According to HSE06, Rb4Th2(P2Se6)3 [P-1] has a calculated least direct gap of 2.39 eV and a calculated band gap with spin-orbit coupling of 2.32 eV.
At the HSE06 level, GeSi [R-3m] shows a calculated least direct gap of 1.57 eV.
According to HSE06, TiTa2O6 [P42/mnm] has a calculated least direct gap of 0.75 eV.
According to HSE06, Be6Al6C3Se5S4 [P1] has a calculated least direct gap of 2.50 eV.